First-principles data

Within r²SCAN, La2Al2B9 (I4/mmm) is found to have a density of 4.49 g/cm^3, an E_compound − E_competing phases of 32 meV/atom, a cohesive energy per atom of 5.99 eV/atom and a density of states at the Fermi level of 0.20 per eV per atom.
MgInO(BO3) warwickite was studied in r²SCAN, where its density equals 4.77 g/cm^3, its E_compound − E_competing phases equals 7 meV/atom and its cohesive energy per atom equals 5.57 eV/atom.